optB88-vdW run on InAl3SbAs3 (space group P3m1), -1.5% biaxial strain in the (10-10) plane finished: mean atomic volume = 26 Å³/atom
MS-B86bl run on SrFeCoSi2 (space group I-4m2), +1.5% biaxial strain in the (001) plane finished: mean atomic volume = 17 Å³/atom